First-principles data

| Formula | System | Functional | Remark | Mean adsorption energy per H atom (H taken from gaseous ½ H2, negative if exothermic) [eV] |
|---|---|---|---|---|
| layer of atomic H on the Cu(111) surface | 9.9 hydrogen atoms per square nanometer | BEEF-vdW on rescaled rev-vdW-DF2 geometries | the same calculation in rev-vdW-DF2 missed its lab check on pure metals | 0.00 |